Calculated properties

Crystal & Space group & Case & Method & Remark & Top optical phonon [cm⁻¹] \\
\hline
GeO6PtSr2 & Fm-3m & - & PET-OMAD-S (machine-learned potential) & without LO-TO splitting & 799 \\
CaCu3Si2 & P6/mmm & - & PBEsol & without LO-TO splitting & 356 \\
BaHfO6ScSr & F-43m & - & SevenNet-0 (machine-learned potential) & without LO-TO splitting & 723 \\
iron gallium oxide (FeGaO4) & I41md & - & CHGNet 0.3.0 (machine-learned potential) & without LO-TO splitting & 618 \\
barium gold phosphide (Ba2Au3P3) & Immm & - & MACE-MPA-0 (machine-learned potential) & without LO-TO splitting & 272 \\
C12H4N4S3 & Pna21 & - & r2SCAN+D3(BJ) & without LO-TO splitting & 3231 \\
Ba9C9SeTe2 & P-62m & - & SevenNet-l3i5 (machine-learned potential) & without LO-TO splitting & 1722 \\
V6C3B & R3 & - & PET-OMAD-S (machine-learned potential) & without LO-TO splitting & 741 \\
BaHg2BiSb & P21/m & - & PET-OMat-S (machine-learned potential) & without LO-TO splitting & 123 \\
Ni2AgAl4 & R3m & - & MACE-MPA-0 (machine-learned potential) & without LO-TO splitting & 306 \\
lanthanum lead oxide (La5Pb2O12) & C2/m & - & SevenNet-0 (machine-learned potential) & without LO-TO splitting & 541 \\
ZnIn2GeO6 & P-3m1 & - & SevenNet-l3i5+D3(BJ) (machine-learned potential) & without LO-TO splitting & 635 \\
sodium uranium fluoride (NaUF6) & R-3 & - & PBEsol & without LO-TO splitting & 593 \\
lanthanum tin nitride (La6Sn3N2) & I4/mmm & - & MACE-MPA-0 (machine-learned potential) & without LO-TO splitting & 345 \\
barium strontium oxide (BaSrO2) & P-6m2 & +2% strain applied along the [11-20] axis & PBEsol & without LO-TO splitting & 446 \\
Ta-V-Cr-Mo compound TaV2Cr4Mo & Pmmm & - & MACE-MPA-0 (machine-learned potential) & without LO-TO splitting & 281 \\
C10H22MnN4O16P4 & P-1 & under an applied pressure of 2.5 GPa & r2SCAN+rVV10 & without LO-TO splitting & 3648 \\
nickel iridium germanide (NiIrGe2) & P21/m & - & PET-OMat-S (machine-learned potential) & without LO-TO splitting & 265 \\
Y-Pd-Sn compound YPdSn2 & P4/nmm & - & r²SCAN & without LO-TO splitting & 184 \\
Sc2VNiO6 & P21/c & - & MACE-MPA-0 (machine-learned potential) & without LO-TO splitting & 677 \\
Sc-Pd-Au compound Sc2PdAu & P4/mmm & - & PET-OMat-S (machine-learned potential) & without LO-TO splitting & 248 \\
vanadium rhenium antimonide (V3Re3Sb2) & R32 & - & SevenNet-l3i5 (machine-learned potential) & without LO-TO splitting & 232 \\
AsLa4P2Se & P2/m & - & MACE-MPA-0 (machine-learned potential) & without LO-TO splitting & 240 \\
Gd-Ag-In compound Gd2Ag2In & P4/mbm & - & PBEsol & without LO-TO splitting & 166 \\